Formula & Space group & Case & Method & Calculated energy band gap [eV] \\
\hline
potassium niobium oxide & Amm2 & +2% [100] uniaxial strain, lateral dimensions fixed & HSE06@PBE & 3.96 \\